Calculated properties

Mg9Tc(CN2)10 (P-3m1) (double counting: fixed, bands: pbesol, kelvin: 600) was studied in PBEsol+DMFT at 600 K with a fixed double counting, where its spectral weight on magnetic ions normalised to the total at the poorer edge of the DMFT energy gap, assigned 0 if there is no gap or a broad band sets it equals 0.00 %.

LiGaSn7 (P-43m) (start: HSE06) was studied in G0W0 from HSE06 with spin-orbit coupling, where its G0W0 class margin equals 0.37 eV, its signed inversion gap at the G0W0 level (negative when bands are inverted) equals -0.37 eV and its persistent inversion energy in the single-shot GW approximation equals -0.37 eV.

Within r²SCAN, TaZn2Y2N5 (Cmc21) (no spin) is found to have a ΔE_f of -1.1 eV atom⁻¹.

Within r2SCAN+U, MgTiTeO6 (P312) is found to have a B_0 of 130 GPa.

Within r2SCAN+rVV10, Ru3As2 (Pm) is found to have a D_calc of 9.87 g/cm^3, a formation energy ΔE_cp relative to the most competing phases of 75 meV/atom, an E_coh of 5.45 eV atom⁻¹ and a DOS at E_F of 0.36 per eV per atom.

Within r2SCAN+rVV10, lambda-ditantalum pentoxide is found to have a ΔE_f of -3.1 eV atom⁻¹. Experimentally, Ta2O5 (phase not stated) has a formation enthalpy of -2050 kJ/mol (298 K).

Within r²SCAN, LiMnMoO4F (C2/c) is found to have a modulus of elasticity in shear of 26 GPa and a modulus of elasticity of 68 GPa.

Tm5ZrMnCo9Si2 (P63mc) was studied in r²SCAN (remark: 4f moments left out), where its net magnetic moment μ equals 0.4 μB per atom.

Within r2SCAN+rVV10, silicon(IV) sulfide (SiS2) (P21/c) (no spin) is found to have a D_calc of 2.23 g/cm^3 and an E_coh of 4.41 eV atom⁻¹. Experimentally, SiS2 (Ibam) has a cohesive energy of 4.21 eV per atom (heats of formation). Experimentally, SiS2 (orthorhombic, Ibam) has a density of 2.02 g/cm³.

half-Heusler RhTiSb was studied in r²SCAN, where its net magnetic moment μ equals 0.0 μB per atom.

HfVB2O6 (R-3) was studied in r2SCAN+U, where its theoretical energy band gap equals 2.3 eV.

Within r2SCAN+rVV10, InGa3Se6 (Cmc21) is found to have a theoretical minimum direct band gap of 0.88 eV.

Within r2SCAN+DMFT at 600 K with a fixed double counting, paramagnetic, ZnFe2TiC2 (P63/mmc) (double counting: fixed, bands: r2scan, kelvin: 600) is found to have a band gap of the paramagnetic state from DMFT of 0.0 eV, a DMFT mass enhancement of 1.50, a γ per formula unit (DMFT) of 23.9 mJ/(mol K²), a maximum persistent local moment μ_loc (one Cartesian component, paramagnetic DMFT) of 0.40 μ_B and a largest instantaneous local magnetic moment along one axis from DMFT of 1.74 μ_B.

CuCrF8 (P-1) was studied in r2SCAN+U+rVV10, where its B_0 equals 26 GPa.

ZnGeSb2 (R3m) was studied in r2SCAN+rVV10, where its ΔE_f equals 0.0 eV atom⁻¹.

Within r²SCAN, CoLu (I41/amd) is found to have a ΔE_f of -0.1 eV atom⁻¹.

TiEuPrO4 (Pc) was studied in r2SCAN+U, where its volume equals 14 Å³ per atom.

Within r2SCAN+U, TiGaIn3Fe6MnO18(010) (Pnn2) (remark: may be polar) is found to have a surface energy of 1.0 J m-2.

Within r²SCAN, bismuth orthophosphate (BiPO4) (P213) is found to have a modulus of elasticity in shear of 40 GPa and a modulus of elasticity of 96 GPa.

Within r2SCAN+rVV10, MnCrAsF (P42/nmc) is found to have a ΔE_f of -1.2 eV atom⁻¹.

Within r2SCAN+rVV10, CdAu2SiTe4 (I-42m) is found to have a net magnetic moment μ of 0.0 μB per atom.

Mn2MgNa2P2F2(101) (I4/mmm) was studied in r²SCAN, where its work function equals 3.0 eV.

Within r2SCAN+DMFT at 600 K, Mo2GaO6 (P42/mnm) (double counting: following, bands: r2scan, kelvin: 600) is found to have a spectral weight on magnetic ions normalised to the total at the poorer edge of the DMFT energy gap, assigned 0 if there is no gap or a broad band sets it of 0.00 %.

TiCoYI7 (C2/m) was studied in r2SCAN+U+rVV10, where its ΔE_f equals -1.0 eV atom⁻¹.